First-principles data

Formula, Space group, System, Functional, Remark, Theoretical band gap [eV]
Li2TiO3, C2/c, -, GW (G₀W₀@PBEsol), -, 4.3
IrFe8, No. 139, -, optPBE-vdW, doubtful, 0.0
MgY2Ag, -, "(110) film, about 10 Å thick", PBEsol, -, 0.0
Ba2MgAu6Al, -, "(11-20)-oriented film, about 10 Å thick (on the ordered crystal's own axes), with Pt for the outermost Au", PBEsol, -, 0.0